| Compound | Space group | Theory | Result |
|---|---|---|---|
| orthorhombic Al2 Ba1 Si2 | Pnma | r²SCAN | elastic constant (C11) 94.5 GPa; elastic constant (C12) 39.5 GPa; elastic constant (C13) 35.6 GPa; elastic constant (C22) 121 GPa; elastic constant (C23) 31.4 GPa; elastic constant (C33) 135 GPa |
| tetragonal Cu3 Fe1 Pd12 | P4/mmm | r²SCAN | electrons per atom (filled shells, Fe 3d) 6.3; band centre from the Fermi level (filled shells, Fe 3d) -4.07 eV; electrons per atom (filled shells, Pd 4d) 9.3; band centre from the Fermi level (filled shells, Pd 4d) -2.74 eV; electrons per atom (filled shells, Cu 3d) 9.8; band centre from the Fermi level (filled shells, Cu 3d) -2.08 eV |
| trigonal Ba2 Bi7 Pd12 | P-3 | r²SCAN | electrons per atom (filled shells, Ba 5p) 6.0; band centre from the Fermi level (filled shells, Ba 5p) -13.67 eV; electrons per atom (filled shells, Pd 4d) 9.4; band centre from the Fermi level (filled shells, Pd 4d) -2.73 eV; electrons per atom (filled shells, Bi 6s) 1.8; band centre from the Fermi level (filled shells, Bi 6s) -11.19 eV |
| triclinic Na4 O5 W1 | P-1 | r²SCAN | shear modulus 48.1 GPa; Young's modulus 117 GPa; Poisson ratio 0.22; density 4.98 g/cm³; hydrostatic bulk modulus 69.3 GPa; universal anisotropy index 0.43 |